Computed values

HfCoRu2C (space group P4/mmm) | r2SCAN meta-GGA | mean net atomic charge of Hf from Bader analysis 1.74 e | mean net atomic charge of Co from Bader analysis 0.07 e | mean net atomic charge of Ru from Bader analysis -0.37 e | mean net atomic charge of C from Bader analysis -1.07 e